Calculated properties

a mean-field microkinetic model on rev-vdW-DF2 (worse than guessing on published processes) predicts that thermally driven ALD of molybdenum on Mo(111) with [Mo(η5-C5H5)(CO)2(NO)] in the first half-cycle and NH3 in the second (doses: 10 Pa for 2 s then 100 Pa for 10 s, with 5 s purges) (remark: this model missed its lab check; the precursor already loosens a ligand as it lands; the model has no sink for the precursor's carbon, so any that stays limits growth; saturation is unsure, as dense layers rebuild the surface; no growth of Mo, with solid MoC favoured; that may be false, as this functional puts deposition too far uphill) has a net Mo growth per cycle (300 °C) of 0.00 atoms/nm² and a net Mo growth per cycle (400 °C) of 0.00 atoms/nm².

a mean-field microkinetic model on optB88-vdW//rev-vdW-DF2 (worse than guessing on published processes) gives thermal ALD of Mo5Si3 on Si-terminated Mo5Si3(110) from Mo((CH3)3CN)2(N(CH3)2)2, then Si3H8 (doses: 10 Pa for 2 s then 100 Pa for 10 s, with 5 s purges) (remark: this model missed its lab check; growth from the precursor alone may be false; the model has no sink for the precursor's carbon, so any that stays limits growth; saturation is unsure, as dense layers rebuild the surface; no growth of Mo5Si3, with solid Si3N4 favoured; that may be false, as this functional puts deposition too far uphill; not yet steady) a net Mo growth per cycle (300 °C) of 0.013 atoms/nm² and a net Si growth per cycle (300 °C) of 0.026 atoms/nm².